Calculated properties

compound  space group  case  theory  remark  E<sub>surf</sub> [J/m2]  experiment
RuSeTe  Pmn21  (100) surface, 9.9 Å film  PBE  -  1.06  -
Mg3ZnO4  R-3m  (11-20) surface, 7.6 Å film  PBE+D3(BJ)  doubtful: it includes the strain energy of another functional's geometry  2.66  -
MgSe<sub>2</sub>Zn(11-20) slab  R3m  8.2 Å film  RPBE  doubtful: it includes the strain energy of another functional's geometry  0.26  -
HfSnO4  P21/m  (001) surface, 13.6 Å film  r2SCAN  -  1.36  -
AsGaInSb(11-20) slab  P3m1  6.4 Å film  PBEsol  -  0.39  -
Heusler MnNi<sub>2</sub>Sn(110) slab  Fm-3m  6.3 Å film  r2SCAN  doubtful: it includes the strain energy of another functional's geometry  1.29  -
B2 cobalt monoaluminide(110) slab  Pm-3m  14.1 Å film  PBE  -  2.12  -
nickel trialuminide (NiAl<sub>3</sub>)  C2/m  (010) facet, 5.6 Å film  WC  doubtful: it includes the strain energy of another functional's geometry  1.49  -
SrB6  Pm-3m  (110) surface, 11.8 Å film  r2SCAN  -  3.04  -
In2GaAsSb2  Imm2  (010) surface, 11.4 Å film  r2SCAN  -  0.29  -
AlGaO<sub>3</sub>(11-20) slab  R3c  4.9 Å film  PBE  doubtful: it includes the strain energy of another functional's geometry  1.49  -
N<sub>2</sub>TiV(110) slab  P4/mmm  6.2 Å film  LDA  doubtful: it includes the strain energy of another functional's geometry  1.67  -
GeNi<sub>2</sub>Si(010) slab  P2<sub>1</sub>/m  5.0 Å film  LDA  -  2.01  -
Li4NH  I41/a  (110) surface, 6.8 Å film  PBE+D2  doubtful: it includes the strain energy of another functional's geometry  1.06  -
Ge<sub>2</sub>NiPd(100) slab  Pmn2<sub>1</sub>  7.1 Å film  PET-OMat-S (machine-learned potential)  -  1.10  -
cubic strontium dichloride(110) slab  -  22.0 Å film  SCAN  doubtful: it includes the strain energy of another functional's geometry  0.34  -
hexagonal close-packed magnesium metal(0001) slab  -  15.4 Å film  PBEsol  -  0.59  Mg (P63/mmc): mean surface energy 0.79 J/m²
titania(B)  C2/m  (001) facet, 6.3 Å film  Buckingham (force field)  -  1.04  TiO2 (rutile, P42/mnm): mean surface energy 2.2 J/m² (surface enthalpy)
TiMo  Cmmm  (010) surface, 14.0 Å film  PBE  -  2.17  -
MoAs2  C2/m  (100) surface, 3.9 Å film  PBEsol  -  1.36  -
GeSSn<sub>2</sub>Te<sub>2</sub>(11-20) slab  P3m1  8.4 Å film  PBE  doubtful: it includes the strain energy of another functional's geometry  0.15  -
hcp caesium(0001) slab  -  8.8 Å film  CHGNet 0.3.0 (machine-learned potential)  -  0.01  -
Pb<sub>3</sub>S<sub>2</sub>Se(100) slab  Imm2  6.5 Å film  PBE  -  0.49  -
AsSiTa(100) slab  P4/nmm  7.0 Å film  PBE  doubtful: it includes the strain energy of another functional's geometry  1.98  -
karrooite (magnesium dititanate)  Cmcm  (001) facet, 5.0 Å film  SevenNet-0 (machine-learned potential)  -  1.06  -
Ge2BiSbTe5  Cm  (010) surface, 6.1 Å film  PBEsol  -  0.17  -
β-elemental tin(100) slab  I4<sub>1</sub>/amd  14.6 Å film  PET-OMat-S (machine-learned potential)  -  0.37  Sn (I41/amd): mean surface energy 0.69 J/m²
beta-tin(IV) nitride(0001) slab  -  3.4 Å film  PBEsol  -  0.90  -
MoSi<sub>6</sub>Ti<sub>2</sub>(001) slab  C222  19.4 Å film  r2SCAN  -  2.07  -
NaCl-type gadolinium monoantimonide(001) slab  -  9.2 Å film  LDA  -  0.71  -
Li2HfF6  P-31m  (10-10) surface, 8.6 Å film  r2SCAN  doubtful: it includes the strain energy of another functional's geometry  0.37  -
NbO<sub>4</sub>Ti(100) slab  I-4m2  7.9 Å film  WC  doubtful: it includes the strain energy of another functional's geometry  0.65  -